Computed values

(-111)-oriented monoclinic HfO2 after surface hydroxylation (2.3 × 10¹⁴ terminal and 2.3 × 10¹⁴ bridging OH groups/cm²), surface Hf atom (bonded to 6 O, and to C of the adsorbate; 1.6 Å below the adsorbate-free surface's top heavy atom) beside intact adsorbed (2,4-dimethylpentadienyl)(ethylcyclopentadienyl)ruthenium, θ = 0.76 nm⁻²
functional: HSE06 ΔSCF on r²SCAN+rVV10 geometries
remark: its lab check passed, but had no case like this; its calibration, in a metal, may not carry over; less sure for a transition metal in a compound
core-level Hf 4f7/2 binding energy (from the vacuum level of the adsorbate-free surface, calibrated to one measured line): 21.53 eV

dried non-crystalline SiO2 with strained, surface-exposed Si and free OH at an areal density of 1.4 nm⁻², Hf atom (in Br3Hf; bonded to 3 Br, and to 2 O of the surface) of reacted HfBr4 (split into Br3Hf (on O and Si) and Br (on Si)), θ = 0.69 nm⁻²
functional: PBEsol ΔSCF on r²SCAN+rVV10 geometries
remark: its lab check passed, but had no case like this; one small patch, and a learned potential made the glass; the surface is metastable, as it has a lower form; its calibration, in a metal, may not carry over; other products may be lower; less sure for a transition metal in a compound
core-level Hf 4f7/2 binding energy (from the vacuum level of the adsorbate-free surface, calibrated to one measured line): 22.39 eV